crystal	symmetry	theory	permittivity at 633 nm (ε1)	permittivity at 633 nm (ε2)
CaRhPd2In4	R-3m	DFT-r2SCAN	-6.4	13
TiMn2Co5	I4/mmm	DFT-r2SCAN	0.40	22
NbV2Pt	P42/mmc	DFT-r2SCAN	-4.4	34
CaIr3Ga2	P6/mmm	DFT-r2SCAN	-15	13
ZrTiMnIr	F-43m	DFT-r2SCAN	16	33
ordered Ba0.2Ca0.8Zn	P4/mmm	DFT-r2SCAN	-5.0	9.3
Hf3Zr2Pt3	P63/mcm	DFT-r2SCAN	2.7	22
Y2Rh2Al	C2/c	DFT-r2SCAN	-0.61	17